Computed values

| compound | symmetry | case | method | result |
|---|---|---|---|---|
| keutschite (AgCu2AsS4) | - | - | DFT-HSE06 | volume 19.8 Å³/atom |
| Al3 Mg3 N5 | R3m | - | DFT-r2SCAN | bulk modulus 161 GPa |
| GeSiAs2 | Cm | - | DFT-r2SCAN | density 2.48 g/cm³; energy above competing phases 42 meV/atom; cohesive energy 3.61 eV/atom |
| Mo3 Re3 Tc2 Zr4 | R-3m | - | DFT-r2SCAN | formation energy -0.28 eV/atom |
| F1 Mo1 O2 | I4/m | temperature: 300 | Boltzmann equation in r²SCAN+U | mean width of the phonons, as a share of their frequency, in r2SCAN+U at 300 K 2.4 %; share of the lattice thermal conductivity that is tunnelling between modes at 300 K by the Boltzmann equation in r2SCAN+U 7.63 % |
| Cd1 I1(0001) slab | P-3m1 | - | r²SCAN+rVV10 | ionization potential 5.98 eV |
| Li1 Sb1 Se2 | Fd-3m | carriers: both | HSE06 with spin-orbit coupling where it matters, averaged at 300 K, over all directions | mean hole mass in HSE06 0.75 mₑ |
| MgPd2Sn | Fm-3m | (110) surface | DFT-r2SCAN | surface energy 0.99 J/m2 |
| Ge4 Pb3 Sn1 Te8 | R3m | - | r²SCAN+rVV10 | magnetic moment 0.00 μB/atom |
| Ge1 In4 Te5(1 3 0) slab | I4/m | - | r²SCAN+rVV10 | surface energy 0.44 J/m2 |
| Al2 Ga1 I5 S1 | P-1 | - | DFT-HSE06 | calculated band gap 3.82 eV |
| In1 Li1 P1 | P63/mmc | - | DFT-HSE06 | magnetic moment 0.00 μB/atom |